HfPb11O16 in C222
functional: HSE06
calculated largest energy gap near the Fermi level: 2.288 eV
calculated energy gap between occupied and unoccupied states: 2.288 eV

intermetallic Ta2Co3Ni3Al4 in I4/mmm, no. 139
functional: WC
DOS within ~0.4 eV of E_F: 0.673 states/eV per atom

hafnium tantalum tin selenide (HfTa2SnSe8) in P2/m, no. 10, 2D sheet, 1 layer
functional: r²SCAN+D3(BJ)
work function φ: 5.29 eV

Ba2La4As3N2 in I4/mmm, no. 139, (101) surface, 9.5 Å film
functional: HSE06
DOS within ~0.2 eV of E_F: 0.454 states/eV per atom

SrPt2Ge in P63/mmc
functional: PBEsol
formation energy: -0.70 eV atom⁻¹

Pb3O4 in P42/mbc, B substituting for O (site 1 of 2), 1 in 16
functional: PBEsol
cell spin magnetic moment: 1 μB
maximum atom-resolved spin moment: 0.303 μB

intermetallic Mn2Cr6Co in Immm, no. 71
functional: PBEsol
average bond length from Cr to its 12 closest atoms: 2.539 angstrom

ordered AgZnAl0.5Ga0.5Se3 in P1, no. 1
functional: PET-OMAD-S (machine-learned potential)
formation energy: -0.53 eV atom⁻¹

LaCoC in P21/c, (010) surface, 9.4 Å film
functional: r2SCAN
γ_surf: 1.31 J/m^2

zinc rhenium oxide (ZnRe2O8) in P-3m1, no. 164
functional: TASK
remark: doubtful
effective mass of electrons: 4.10 m_0

intermetallic Ca2Au2Zn, slab cut parallel to the (100) plane, about 11 Å thick (on the ordered crystal's own axes), with Ba for the outermost Ca
functional: BEEF-vdW
work function φ: 2.56 eV

Mo2Si3C5 in Imm2, no. 44, (010) surface, 15.3 Å film
functional: r²SCAN+SOC
work function φ: 5.11 eV

scandium zinc vanadium oxide (Sc2ZnVO6) in P1, no. 1
functional: HISS
remark: doubtful
calculated largest energy gap near the Fermi level: 4.091 eV

intermetallic ScZr9In2 in P4/mmm, no. 123, neutral Sc_In defect, 24-atom cell, from the pure elements
functional: LDA
remark: doubtful: it includes the strain energy of another functional's geometry
energy of formation: 1.33 eV

BaSr2TaN3 in Amm2
functional: SG4
remark: doubtful: it includes the strain energy of another functional's geometry
formation energy: -0.83 eV atom⁻¹

RbNa2SbO4 in I-42m
functional: HSE06
formation energy: -1.59 eV atom⁻¹

thorium nickel silicide (ThNiSi) in I41md, no. 109, (110) surface, 4.3 Å film
functional: r²SCAN+rVV10
valence band maximum below the vacuum level: 3.27 eV

zirconium iron nickel silicide (ZrFeNiSi2) in I-4m2, no. 119
functional: PBEsol
DOS within ~0.4 eV of E_F: 0.639 states/eV per atom

barium niobium iron oxide (Ba3NbFe2O9) in P-3m1, no. 164, Co_Fe defect, 1 in 4
functional: r2SCAN
remark: doubtful
DOS within ~0.4 eV of E_F: 0.122 states/eV per atom
spin polarization near the Fermi level: 24.32 %
cell spin magnetic moment: 15 μB

intermetallic CaSc2Pt3 in P4/mmm, no. 123, Sr_Ca defect, 1 in 4
functional: r²SCAN+SOC
DOS within ~0.4 eV of E_F: 0.494 states/eV per atom

Ru12Al2Ga in I4/m
functional: SOGGA
volume per atom: 13.4 Å3/atom

TaNbCN in P63mc, no. 186, neutral V_N defect, 32-atom cell, from the pure elements
functional: r2SCAN
energy of formation: 2.71 eV

HfZr4NbN6 in P3m1, C substituting for N (site 5 of 6), 1 in 18
functional: PBEsol
remark: doubtful
ΔE_sub: 1.28 eV

intermetallic TaMo5 in P-3m1, no. 164, (10-10) surface, 7.7 Å film
functional: r²SCAN+D3(BJ)-ATM+SOC
DOS within ~0.2 eV of E_F: 0.807 states/eV per atom

zirconium iridium silicide (ZrIr2Si), slab cut parallel to the (001) plane, about 10 Å thick (on the ordered crystal's own axes), with Co for the outermost Ir
functional: r2SCAN
magnetization M: 0.21 μ_B/atom

Zn3S2Te in Imm2, no. 44, neutral V_Zn defect (next to 3 S and 1 Te), 30-atom cell
functional: r²SCAN+D3(BJ)
remark: doubtful
cell spin magnetic moment: 0.432 μB
maximum atom-resolved spin moment: 0.079 μB

MgRu2Sn2 in P4/mbm, (100) surface, 11.2 Å film
functional: HSE06
remark: doubtful: it includes the strain energy of another functional's geometry
γ_surf: 1.86 J/m^2

intermetallic CaMg2Zn9 in C2/m, no. 12, Hg_Zn defect (site 2 of 3), 1 in 27
functional: r²SCAN+SOC
DOS within ~0.4 eV of E_F: 0.267 states/eV per atom

SrPdF6 in R-3
functional: LC-ωPBE
calculated largest energy gap near the Fermi level: 10.27 eV
calculated energy gap between occupied and unoccupied states: 10.27 eV

Ca2Cu2PAs in P-6m2, (11-20) surface, 4.1 Å film
functional: PET-MAD-S 1.6 (machine-learned potential)
γ_surf: 1.10 J/m^2

ZrRuAl in P-62m, (10-10) surface, 14.7 Å film
functional: r²SCAN+SOC
calculated bandgap: 0.00 eV

α-PbO2, Gd_Pb defect, 1 in 8
functional: r2SCAN
cell spin magnetic moment: 6 μB
maximum atom-resolved spin moment: 6.861 μB